First-principles data

## BaCaZn$_{2}$Ga$_{2}$ (space group P$\bar{3}$m1), $\mathrm{Cd_{Ga}}$, 1/8 substitution
vdW-DF-cx results
remark: doubtful: it includes the strain energy of another functional's geometry
energy of substitution: 0.45 eV

## ScFeAl$_{5}$ (space group P4/mmm), $\mathrm{Ni_{Fe}}$, 1/4 substitution
optB88-vdW results
remark: doubtful: it includes the strain energy of another functional's geometry
energy of substitution: -0.68 eV

## Cd4ZnO5 (space group R3m), Ga substituting for Zn, 1 in 4
DFT (PBEsol) results
energy of substitution: -1.28 eV

## CdHgZn$_{2}$Se$_{4}$ (space group Pmm2), $\mathrm{In_{Hg}}$, 1/4 substitution
HSE06 hybrid DFT results
remark: doubtful: it includes the strain energy of another functional's geometry
energy of substitution: 0.34 eV

## Al2Ti2GeO9 (space group C2/m), P substituting for O (site 3 of 7), 1 in 18
DFT-LDA results
remark: doubtful: it includes the strain energy of another functional's geometry
energy of substitution: 5.10 eV

## perovskite YGaO$_{3}$, $\mathrm{Cd_{Y}}$, 1/8 substitution
HSE06 hybrid DFT results
remark: doubtful: it includes the strain energy of another functional's geometry
energy of substitution: 9.07 eV

## BaSr$_{2}$Ga$_{2}$Al$_{3}$ (space group P6$_{3}$/mmc), $\mathrm{Tl_{Ga}}$, 1/8 substitution
optB88-vdW results
remark: doubtful: it includes the strain energy of another functional's geometry
energy of substitution: 0.38 eV

## InGa$_{2}$AlAs$_{4}$ (space group Pmm2), $\mathrm{Fe_{Ga}}$ (site 1 of 2), 1/8 substitution
DFT (PBEsol) results
energy of substitution: 1.89 eV

## AgAl$_{6}$ (space group R$\bar{3}$m), $\mathrm{Li_{Ag}}$, 1/4 substitution
r2SCAN+SOC results
energy of substitution: -0.42 eV

## akimotoite (MgSiO$_{3}$), $\mathrm{Ir_{Mg}}$, 1/14 substitution
DFT-LDA results
remark: doubtful: it includes the strain energy of another functional's geometry
energy of substitution: 8.76 eV

## Ti2RhC (space group R-3m), N substituting for C, 1 in 7
r2SCAN+SOC results
remark: doubtful: it includes the strain energy of another functional's geometry
energy of substitution: -2.04 eV

## BaMgZn$_{2}$Al$_{2}$ (space group P$\bar{3}$m1), $\mathrm{In_{Zn}}$, 1/8 substitution
BEEF-vdW results
energy of substitution: 0.21 eV

## Mn5Si3-type Ti$_{5}$Si$_{3}$, $\mathrm{Nb_{Ti}}$ (8-fold site), 1/20 substitution
r2SCAN-L results
remark: doubtful: it includes the strain energy of another functional's geometry
energy of substitution: 0.25 eV

## BaNCOI (space group Pnma), $\mathrm{Si_{C}}$, 1/8 substitution
r2SCAN meta-GGA results
energy of substitution: 0.84 eV

## WSTe (space group F$\bar{4}$3m), $\mathrm{Cl_{S}}$, 1/16 substitution
r2SCAN+D3(BJ)-ATM results
remark: doubtful: the cells may differ in a second way, such as a distortion that only some of them made, so their differences needn't come from the stated change
energy of substitution: 0.53 eV

## wolframite-type ScNbO$_{4}$ (space group P2/c), $\mathrm{As_{Sc}}$, 1/4 substitution
HSE06 hybrid DFT results
energy of substitution: 7.76 eV

## Ti$_{3}$RuPd$_{4}$ (space group P4/mmm), $\mathrm{Au_{Pd}}$ (next to 8 Pd, 1 Ru and 5 Ti), 1/16 substitution
BEEF-vdW results
remark: doubtful: it includes the strain energy of another functional's geometry
energy of substitution: 0.33 eV

## TiTa$_{2}$VC$_{3}$ (space group R3m), $\mathrm{N_{C}}$ (next to 3 Ta and 3 V), 1/12 substitution
DFT (PBEsol) results
energy of substitution: -1.29 eV

## TlSe-type In$_{0.5}$Ga$_{0.5}$Te (space group I4/mcm), $\mathrm{Si_{Ga}}$, 1/8 substitution
r2SCAN+SOC results
remark: doubtful: it includes the strain energy of another functional's geometry
energy of substitution: 1.28 eV

## TaNbW$_{2}$C$_{3}$ (space group R3m), $\mathrm{N_{C}}$ (site 3 of 3), 1/12 substitution
r2SCAN meta-GGA results
energy of substitution: -0.75 eV

## SrIn2O4 (space group Fd-3m), H substituting for O, 1 in 16
r2SCAN meta-GGA results
energy of substitution: 4.86 eV

## Nb$_{3}$Ga$_{2}$C (space group P4$_{1}$32), $\mathrm{W_{Nb}}$, 1/12 substitution
r2SCAN meta-GGA results
energy of substitution: 1.24 eV

## ordered InP$_{0.125}$As$_{0.875}$ (space group Cm), $\mathrm{Se_{As}}$ (site 4 of 7), 1/21 substitution
N12 results
remark: doubtful: it includes the strain energy of another functional's geometry
energy of substitution: -0.14 eV

## Y$_{5}$Si$_{3}$ (space group P6$_{3}$/mcm), $\mathrm{Ag_{Y}}$ (8-fold site), 1/30 substitution
DFT (PBEsol) results
energy of substitution: 1.47 eV

## Cu2SO5 (space group C2/m), F substituting for O (site 3 of 4), 1 in 20
r2SCAN meta-GGA results
energy of substitution: -0.12 eV

## SrNb$_{2}$O$_{6}$ (space group P2$_{1}$/c), $\mathrm{Se_{O}}$ (site 5 of 6), 1/24 substitution
DFT (PBEsol) results
energy of substitution: 4.85 eV

## MgLa$_{2}$Zn$_{4}$Si$_{3}$ (space group C222), $\mathrm{Al_{Zn}}$ (site 1 of 3), 1/12 substitution
HSE06 hybrid DFT results
energy of substitution: 0.28 eV

## L12 VPd$_{3}$, $\mathrm{Zr_{V}}$, 1/8 substitution
PET-OMat-S (machine-learned potential) results
remark: not the ground state
energy of substitution: -2.21 eV

## rhombohedral CdSnO$_{3}$, $\mathrm{Lu_{Sn}}$, 1/8 substitution
DFT (PBEsol) results
energy of substitution: -2.29 eV

## beta-ZrSi (space group Cmcm), In substituting for Zr, 1 in 12
r2SCAN meta-GGA results
energy of substitution: 4.10 eV

## MgTiZn$_{2}$ (space group P4/mmm), $\mathrm{Hg_{Zn}}$, 1/16 substitution
r2SCAN+D3(BJ)-ATM results
energy of substitution: 0.19 eV

## Nb$_{3}$In (space group Pm$\bar{3}$n), $\mathrm{Ga_{Nb}}$, 1/24 substitution
PET-OMAD-S (machine-learned potential) results
energy of substitution: -0.26 eV